With PBEsol, we obtain for AlGaNP (space group Pmn2$_1$) a bulk modulus B of 114 GPa.

Calculations on ordered NiGe$_{0.5}$Si$_{0.5}$ (space group Pmc2$_1$) with SevenNet-l3i5 (machine-learned potential) yield a bulk modulus B of 164 GPa.

Calculations on ordered AlP$_{0.6}$As$_{0.4}$ (space group R3m) with PET-OMAD-S+D3(BJ) (machine-learned potential) yield a bulk modulus B of 81 GPa.

Calculations on L10 PdPt with EAM (force field) yield a bulk modulus B of 269 GPa.